First-principles data

| crystal | symmetry | system | method | work function [eV] |
|---|---|---|---|---|
| TaZrO₄ | P2₁/c, monoclinic | (001) slab, O termination above O and ZrTa | r²SCAN | 3.55 |